First-principles data

With PET-OMat-S (machine-learned potential), we obtain for HfW (space group P4/nmm, no. 129) a lowest optical phonon at the zone centre (negative if imaginary) of 99.09 cm⁻¹.